Computed values

rev-vdW-DF2//r²SCAN+rVV10 gives a neutral C atom on Si's site in clean Si(001)-2×1, strained by −1.5% in its plane (2.29 nm² cell) (remark: r2SCAN+rVV10 missed its lab check) an energy to move the atom from the ninth to the second atomic layer, negative if favourable of -0.18 eV.